Calculated properties

[optB88-vdW//rev-vdW-DF2] reaction NiH(tmeda)Cl* + H* → Ni(tmeda)Cl* + H2* on Al-terminated NiAl(100), tmeda: tetramethylethylenediamine (remark: this method puts whole depositions too far uphill): reaction energy E_rxn, non-interacting separate adsorbates = 1.13 eV
[rev-vdW-DF2] OH* dissociation to H* + O* on Si-terminated tetragonal MoSi2(112) at a preadsorbed O density of 7.3 nm⁻², cell cross-section 1.24 nm^2 (remark: not checked against measurements; the surface itself rearranges; the layer rearranges into a lower form than its reference; the layer has a lower arrangement that the search missed; may include a further rebuilding of the surface; the products may have a lower form, or attract): reaction energy E_rxn, non-interacting separate adsorbates = -0.55 eV
[rev-vdW-DF2//r2SCAN+rVV10] Ru(10-10) bearing 6.5 terrace Cl per nm², etch step *RuO2Cl + *Cl → RuO2Cl2(g) (the Ru is an adatom, and takes Cl from the terrace), 0.92 nm^2 surface supercell (remark: not checked against measurements; its electronic state is in doubt; r2SCAN+rVV10's magnetism here may be an artefact): ΔEr for forming the separated products = 5.51 eV, E(adsorbed product, lowest form found) − E(reactant state) = 0.06 eV, energy to desorb the gaseous product from its lowest-energy adsorbed form found = 5.45 eV
[optB88-vdW//rev-vdW-DF2] Hf(CH3O)(CH3)* → Hf(CH3)* + CH3O* on Hf/N-terminated HfN(100) (remark: this method puts whole depositions too far uphill): reaction energy E_rxn, non-interacting separate adsorbates = 1.13 eV
[RPBE//rev-vdW-DF2] dissociation of adsorbed CH2CO into adsorbed CH2C and O on Rh(100) (remark: not checked against measurements): reaction energy E_rxn, non-interacting separate adsorbates = 0.13 eV
[RPBE//rev-vdW-DF2] elementary step Ta(CH3)Cl2(ad) → TaCl2(ad) + CH3(ad) on ε-TaN(10-11) terminated by N atoms (remark: this method puts whole depositions too far uphill): reaction energy E_rxn, non-interacting separate adsorbates = -0.29 eV
[RPBE//rev-vdW-DF2] elementary step HCOOH* → COOH* + H* on EtCp-covered Ir(111) (1.2 EtCp nm⁻²), cell cross-section 1.61 nm^2 (remark: not checked against measurements): reaction energy E_rxn, non-interacting separate adsorbates = -0.52 eV
[r2SCAN+rVV10] amorphous SiO2 with 4.1 OH per nm², reaction O-H* + O-Al(NMe2)2* → (O)2Al(NMe2)* + HNMe2 (later ligand exchange; following O-H* + Al(NMe2)3 → O-Al(NMe2)2* + HNMe2; the grafted Al is bonded to one O and one OH of the surface), 1.45 nm² cell (remark: not checked against measurements; one patch of a glass that a learned potential made): reaction energy to separated products at the most favourable site found = 0.70 eV